DFT results

crystal & symmetry & system & theory & Bi–O nearest-neighbour bond length for charge +1 [angstrom] & bismuth displacement from the lattice site in the +1 charge state [angstrom] & Bi–O nearest-neighbour bond length for charge -1 [angstrom] & bismuth displacement from the lattice site in the -1 charge state [angstrom] \\
\hline
HfO2 & P42/nmc & Bi on Hf's site & DD-RSH-CAM & 2.03 & 0.01 & 2.29 & 0.00 \\